{"compound": "a free-standing (101) film of 12 cation layers cut from monoclinic (P21/c) HfO2", "system": "bare", "method": "r2SCAN+rVV10", "remark": "the same calculation in HSE06 missed its lab check; the k-mesh can miss a band edge", "mean bulk-based ionization potential (IP) of the top and bottom surfaces [eV]": 6.27}
{"compound": "a free-standing (001) film of 8 cation layers cut from monoclinic (P21/c) Hf0.5Zr0.5O2", "system": "Hf and Zr in alternate planes, in-plane lattice relaxed, with areas as cut, bare", "method": "HSE06 on r2SCAN+rVV10 geometries", "remark": "not checked against measurements; the k-mesh can miss a band edge", "depth of the valence band maximum below the higher of the two surface vacuum levels [eV]": 8.40, "IP (surface with the lower vacuum level) [eV]": 8.23, "electron affinity of the surface with the higher vacuum level [eV]": 3.22, "EEA on the low-vacuum-level side of the slab [eV]": 3.05, "calculated band gap (counting any surface states) [eV]": 5.18}
{"compound": "a free-standing (110) film of 8 cation layers cut from monoclinic (P21/c) ZrO2", "system": "with 3 × (O replaced by NH) on each face per 39 Å² cell", "method": "HSE06 on r2SCAN+rVV10 geometries", "remark": "this method missed its lab check; sensitive to the arrangement of H; the k-mesh can miss a band edge", "mean bulk-based ionization potential (IP) of the top and bottom surfaces [eV]": 6.02}